Computed values

[r2SCAN molecular dynamics] bare p(2×2) buckled-dimer (100) surface of silicon modified by adding 10.2 hydrogen atoms per square nanometer, recoil ejection of SiH2 from the surface, single 6.548 eV recoil event, entire SiH2 fragment knocked perpendicularly away from the surface, initially held by 2 Si–Si bonds with its Si atom 1.27 Å lower than the highest atom, lateral cell area 1.18 nm², 0 K: peak restoring force F_max on SiH2 = 3.63 eV/Å, increase in SiH2 height at maximum force F_max = 0.97 Å, SiH2 desorption angle, measured from the normal as it comes clear = 17 degrees, lateral center-of-mass kinetic energy of SiH2 upon detachment from the surface = 0.01 eV, kinetic energy of SiH2 in its center-of-mass frame as it clears the surface = 0.06 eV, slab kinetic energy at the moment of SiH2 escape = 0.72 eV